| Formula | Functional | Remark | Result |
|---|---|---|---|
| surface reaction Ti(HF)(NH)F₂_ads → Ti(NH)F₂_ads + HF_ads at the N/Ti-terminated (100) surface of TiN | rev-vdW-DF2 | this method missed its lab check; freeing the products takes more than this barrier; no saddle, as the path falls straight to the products; a reactant or product has no intact minimum | energy of the proposed path's top above the adsorbed reactant 0.11 eV |
| CHCHCHCHCCHC + O → CCHCHCHCCHC + OH reaction with all species adsorbed on Ir(111) | RPBE//rev-vdW-DF2 | not checked against measurements | reaction energy (each species adsorbed separately) 0.10 eV |